Simulation summary

With rVV10, we obtain for TaWRu4Ir2 (C2/m) a calculated Eg of 0.00 eV.

With HSE06+D3(BJ), we obtain for Br3 I1 O1 Rb1 Ta1 (P1) (remark: doubtful) an electron band mass of 1.60 m_e.